compound & symmetry & theory & mean distance between the F site and its first-shell neighbors [Å] \\
\hline
C$_{10}$H$_{10}$F$_{4}$N$_{2}$Zn & P2$_{1}$/c & r2SCAN+D3(BJ) & 1.889 \\
C$_{7}$H$_{4}$F$_{2}$Se & P2$_{1}$/m & r2SCAN+D3(BJ) & 1.340 \\